First-principles data

## IrAgIn2 intermetallic [Pmmm]
PET-MAD-S 1.6 (machine-learned potential) results
remark: doubtful: it relaxed to a cell whose proportions differ from the given one's by over 8%
formation energy: -0.07 eV/atom

## anti-ThCr2Si2-type BiEr2O2
DFT (PBEsol) results
formation energy: -2.58 eV/atom

## SrLa2TiO6 (strontium lanthanum titanium oxide) [C2/m]
r²SCAN+D3(BJ)-ATM results
formation energy: -3.50 eV/atom

## InAlO3 (indium aluminum oxide) [Cmc21]
HSE06+D3(BJ) results
formation energy: -2.32 eV/atom